First-principles data

When SnGeO<sub>2</sub> (No. 129) (ε<sub>biax</sub> = +1.5% in the (001) plane) is calculated with rev-vdW-DF2, the strain energy is 3.700 meV atom⁻¹ and the average in-plane stress (tensile positive) is 2.653 GPa.